DFT results

Q: What does HSE06 hybrid DFT give for tetragonal RhAgIr$_6$ (P4/mmm, #123)?
A: The C33 is 476.4 GPa, the C44 is 174.9 GPa, the ν$_H$ is 0.298, the longitudinal acoustic velocity (polycrystalline average) is 5.166 km s⁻¹, the polycrystalline transverse sound velocity is 2.771 km s⁻¹ and the elastic Debye temperature θ$_D$ is 380.0 K.

Q: What does GGA-PBEsol give for tetragonal PdZnIn$_4$ (P4/mmm, #123)?
A: The C33 is 85.30 GPa, the C44 is 32.71 GPa, the ν$_H$ is 0.320, the longitudinal acoustic velocity (polycrystalline average) is 3.552 km s⁻¹, the polycrystalline transverse sound velocity is 1.829 km s⁻¹ and the elastic Debye temperature θ$_D$ is 217.6 K.